Simulation summary

Compound	System	Method	Remark	Result
bare Ir(111)	O atom (in C4CrO4; bonded to C; O-C 1.15 Å; one of 3 alike) of reacted Cr(CO)6 (split into C4CrO4 (on Ir) and 2 × CO (on Ir)), coverage 0.98 per nm²	RPBE ΔSCF on r2SCAN+rVV10 geometries	its lab check passed, but had no case like this; other products may be lower	binding energy of the O 1s photoemission line (zero at the Fermi level, calibrated using one measured line) 531.67 eV
(101)-oriented α-cristobalite SiO2 with a single-silanol surface concentration of 4.9 × 10¹⁴ cm⁻²	surface O atom (bonded to Si, and to Hf of the adsorbate; 0.3 Å below the adsorbate-free surface's top heavy atom) beside the adsorbed product of the step O-Hf(OMe)3* + H2S → O-Hf(OMe)2(SH)* + MeOH (earlier: Hf(OMe)4 monomer binds at O-H and loses OMe as MeOH), coverage = 0.61/nm2	PBEsol ΔSCF on r2SCAN+rVV10 geometries	its lab check passed, but had no case like this; the product may have lower forms	binding energy E_b of the oxygen 1s level with respect to the vacuum level of the surface without adsorbates (calibrated to one measured line) 536.84 eV; binding energy offset of the oxygen 1s photoemission peak from the substrate's own peak -1.10 eV
hydroxylated α-Al2O3 (0001) facet with bridge-bonded OH at a surface concentration of 15.3/nm²	surface O atom (bonded to 2 Al, and to Hf of the adsorbate; accepting an H bond from O; level with the adsorbate-free surface's top heavy atom) beside the adsorbed product of the step O-Hf(NEtMe)3* + H2O → O-Hf(NEtMe)2(OH)* + HNEtMe (earlier: Hf(NEtMe)4 binds at O-H and loses NEtMe as HNEtMe), coverage = 0.73/nm2	PBEsol ΔSCF on r2SCAN+rVV10 geometries	its lab check passed, but had no case like this; the product may have lower forms	binding energy E_b of the oxygen 1s level with respect to the vacuum level of the surface without adsorbates (calibrated to one measured line) 533.66 eV; binding energy offset of the oxygen 1s photoemission peak from the substrate's own peak -0.68 eV
amorphous layers of HfO2 and SiO2 between TiN(001) contacts with 1.7 × 10¹⁴ cm⁻² of additional oxygen	O atom (bonded to 3 Hf at 2.07 to 2.19 Å; 4.3 Å into the amorphous HfO2 from the electrode's outer plane) in a stack	r2SCAN ΔSCF	atoms' shifts narrowly missed their lab check; one small model of the interface; the oxide's binding energies are probably too high	oxygen 1s photoelectron binding energy E_b below the Fermi level, calibrated to one experimental reference line 531.43 eV
(2×2)-O_hcp/Ru(0001) at θ_O = 0.25	surface O atom (bonded to 3 Ru, and to Al of the adsorbate; 0.2 Å above the adsorbate-free surface's top heavy atom) beside intact adsorbed AlHMe2, coverage = 0.99/nm2	PBEsol ΔSCF on r2SCAN+rVV10 geometries	its lab check passed, but had no case like this; partly dissociated, with a bond stretched by over 18%; at best metastable, as a reacted form is lower	binding energy of the O 1s photoemission line (zero at the Fermi level, calibrated using one measured line) 530.76 eV
clean (100) surface of silicon with p(2×2) ordering of buckled dimers	O atom (bonded to H and O) of intact adsorbed H2O2, coverage = 0.85/nm2	r2SCAN ΔSCF on r2SCAN+rVV10 geometries	at best metastable, as a reacted form is lower; less sure, as electrons probably drifted into a level that the hole pulls down	binding energy E_b of the oxygen 1s level with respect to the vacuum level of the surface without adsorbates (calibrated to one measured line) 537.44 eV
bare (-111) surface of monoclinic HfO2	surface O atom (bonded to 2 Hf, and to Mo of the adsorbate; 0.2 Å above the adsorbate-free surface's top heavy atom) beside the adsorbed product of the step MoO2Cl2 → MoO2Cl* + Cl*, coverage = 0.76/nm2	HSE06 ΔSCF on r2SCAN+rVV10 geometries	its lab check passed, but had no case like this; the product may have lower forms	binding energy E_b of the oxygen 1s level with respect to the vacuum level of the surface without adsorbates (calibrated to one measured line) 536.55 eV; binding energy offset of the oxygen 1s photoemission peak from the substrate's own peak 1.06 eV
bare Mo(110) surface	O atom (in C10H14CuO4; bonded to C, and to Mo of the surface) of the adsorbed product of the step Cu(acac)2 → Cu(acac)* + acac*, coverage = 0.89/nm2	RPBE ΔSCF on r2SCAN+rVV10 geometries	its lab check passed, but had no case like this; the product may have lower forms	binding energy of the O 1s photoemission line (zero at the Fermi level, calibrated using one measured line) 530.81 eV
amorphous Si3N4 bearing 4.3 NH2 groups and 4.3 NH groups per square nanometer	O atom (in C9H10O2Ru; bonded to C, and to Si of the surface) of reacted RuCpEt(CO)2 (inserted into a surface Si-N bond), coverage = 0.86/nm2	PBEsol ΔSCF on r2SCAN+rVV10 geometries	its lab check passed, but had no case like this; one small patch, and a learned potential made the glass; the surface is metastable, as it has a lower form; other products may be lower	binding energy E_b of the oxygen 1s level with respect to the vacuum level of the surface without adsorbates (calibrated to one measured line) 536.04 eV
bare RuAl(110) surface	O atom (bonded to H and C, and to Ru of the surface) of intact adsorbed acetic acid, coverage = 1.00/nm2	r2SCAN ΔSCF on r2SCAN+rVV10 geometries	its lab check passed, but had no case like this	binding energy of the O 1s photoemission line (zero at the Fermi level, calibrated using one measured line) 533.18 eV
bare Cu(111) surface	O atom (bonded to C; O-C 1.15 Å) of intact adsorbed tricarbonyl(1,3-cyclohexadiene)ruthenium, coverage = 1.14/nm2	r2SCAN ΔSCF on r2SCAN+rVV10 geometries	its lab check passed, but had no case like this; at best metastable, as a reacted form is lower	binding energy of the O 1s photoemission line (zero at the Fermi level, calibrated using one measured line) 533.09 eV
monoclinic HfO2(010) between W(110) electrodes	O atom (bonded to 3 Hf at 2.09 to 2.27 Å and 1 W at 2.15 Å; 2.1 Å into the monoclinic HfO2(010) from the electrode's outer plane) in a stack	LAK ΔSCF on r2SCAN geometries	atoms' shifts narrowly missed their lab check; one small model of the interface; the oxide's binding energies are probably too high	oxygen 1s photoelectron binding energy E_b below the Fermi level, calibrated to one experimental reference line 531.13 eV
bare Al(111)	O atom (in Cl3MoO; bonded to Mo) of the adsorbed product of the step MoOCl4 → MoOCl3* + Cl*, coverage 0.91 per nm²	PBEsol ΔSCF on r2SCAN+rVV10 geometries	its lab check passed, but had no case like this; the product may have lower forms	binding energy of the O 1s photoemission line (zero at the Fermi level, calibrated using one measured line) 530.19 eV
bare TiN(100) surface	O atom (bonded to C and Al, and to Ti of the surface) of intact adsorbed AlMe2(OiPr), coverage = 0.86/nm2	r2SCAN ΔSCF on r2SCAN+rVV10 geometries	its lab check passed, but had no case like this; the hole is probably overscreened in this small cell	binding energy of the O 1s photoemission line (zero at the Fermi level, calibrated using one measured line) 532.48 eV
hydroxylated wurtzite ZnO(0001), with 5.6 bridging OH per nm²	O atom (in C2H5O; bonded to C, and to Zn of the surface; accepting 2 H bonds from O) of reacted EtOH (split into C2H5O (on Zn) and H (on O)), coverage 0.92 per nm²	r2SCAN ΔSCF on r2SCAN+rVV10 geometries	the slab has an unscreened polarization field; the slab's own field lowers the top's lines by roughly 0.2 eV against the substrate's; other products may be lower	binding energy E_b of the oxygen 1s level with respect to the vacuum level of the surface without adsorbates (calibrated to one measured line) 533.98 eV; binding energy offset of the oxygen 1s photoemission peak from the substrate's own peak 0.70 eV; O 1s CLS in the initial-state approximation, relative to the substrate peak -0.31 eV
clean (100) surface of germanium with p(2×2) ordering of buckled dimers	O atom (bonded to H and C) of intact adsorbed HCOOH, coverage = 0.78/nm2	HSE06 ΔSCF on r2SCAN+rVV10 geometries	less sure, as electrons probably drifted into a level that the hole pulls down	binding energy E_b of the oxygen 1s level with respect to the vacuum level of the surface without adsorbates (calibrated to one measured line) 538.98 eV
bare Co(0001) surface	O atom (bonded to C, and to 3 Co of the surface) of intact adsorbed MeCHO, coverage = 1.19/nm2	r2SCAN ΔSCF on r2SCAN+rVV10 geometries	-	binding energy of the O 1s photoemission line (zero at the Fermi level, calibrated using one measured line) 531.35 eV
monoclinic ZrO2(-111) hydroxylated to 4.5 bridged OH groups/nm²	surface O atom (bonded to 2 H and Zr; donating an H bond to O; 0.9 Å above the adsorbate-free surface's top heavy atom) beside reacted hexafluoroacetylacetone (enol) (split into C5HF6O2 (on Zr) and H (on O)), coverage = 0.75/nm2	r2SCAN ΔSCF on r2SCAN+rVV10 geometries	its lab check passed, but had no case like this; other products may be lower	binding energy E_b of the oxygen 1s level with respect to the vacuum level of the surface without adsorbates (calibrated to one measured line) 538.81 eV; binding energy offset of the oxygen 1s photoemission peak from the substrate's own peak 4.15 eV; O 1s CLS in the initial-state approximation, relative to the substrate peak 2.05 eV; final-state term of ΔE_B(O 1s) relative to the substrate peak 2.10 eV
Ti3AlC(001)/a-HfO2/Ti3AlC(001) stack	O atom (bonded to 1 Al at 1.84 Å, 1 Hf at 1.95 Å and 1 Ti at 2.07 Å; 1.3 Å outside the electrode's outer plane) in a stack	r2SCAN ΔSCF	atoms' shifts narrowly missed their lab check; one small model of the interface; the stack's own moments are left out; the oxide's binding energies are probably too high	oxygen 1s photoelectron binding energy E_b below the Fermi level, calibrated to one experimental reference line 530.81 eV
bare AlN(10-10) surface	O atom (bonded to H and C, and to Al of the surface) of intact adsorbed iPrOH, coverage = 1.08/nm2	HSE06 ΔSCF on r2SCAN+rVV10 geometries	its lab check passed, but had no case like this; at best metastable, as a reacted form is lower	binding energy E_b of the oxygen 1s level with respect to the vacuum level of the surface without adsorbates (calibrated to one measured line) 539.47 eV